{"compound": "amorphous InGaZnO4", "system": "In atom (bonded to 5 O; to 4 O without the defect; 3.04 Å from the defect) at an O vacancy (charge +2; the missing O was bonded to 2 In and 1 Ga; nearest metals In at 2.3 Å, Ga at 2.9 Å, In at 3.0 Å, Ga at 3.7 Å and Ga at 3.8 Å)", "method": "HSE06 on r2SCAN geometries", "remark": "such values missed their lab check, which had only other elements; a learned potential made the glass", "quadrupole coupling C_Q of ¹¹⁵In [MHz]": 264}